Crystal & Symmetry & Case & Method & Remark & Result \\
\hline
CsKCdPb & Ama2 & - & HSE06 & - & E_f -0.20 eV per atom \\
MgTaRh2 & P4/mmm & Ta-site Hf, on 1 of 8 sublattice sites & PBEsol & - & lattice parameter a 3.173 Å; lattice parameter c 6.138 Å; mean dopant–neighbour distance over the 8 closest atoms 2.717 Å; atomic volume change ΔΩ/Ω0 0.768 % \\
La2CuSi & R3m & (11-20) surface, 4.2 Å film & HSE06 & doubtful: it includes the strain energy of another functional's geometry & surface formation energy 0.92 J m-2 \\
In3GaAl3N7 & Cm & In-site Y (site 1 of 3), on 1 of 6 sublattice sites & HSE06 & - & calculated largest Eg near the Fermi energy 2.282 eV; calculated HOMO-LUMO gap 2.282 eV \\